Calculated properties

Q: What does r²SCAN give for CuAl$_2$ (θ phase) (211) twin boundary with Mo on Al sites (Al substitutional site, 1.5 Å off the boundary plane, 1 solute/0.74 nm²) (remark: not checked against measurements)?
A: The segregation energy from a substitutional site in bulk CuAl2 (negative if bound) is -0.38 eV.

Q: What does r²SCAN give for Cl substitution for Al at the Al-terminated θ-CuAl2(001) ∥ N-terminated WC-type TaN(0001) CSL interface (solute on the most open Al site, one per 1.08 nm², 3:15 cell match, 15° rotation, TaN strain 0.1% and -3.7%) (remark: not checked against measurements; an idealized interface, with no sites tried inside the TaN; may depend strongly on the coverage)?
A: The segregation energy from a substitutional site in bulk CuAl2 (negative if bound) is -1.46 eV.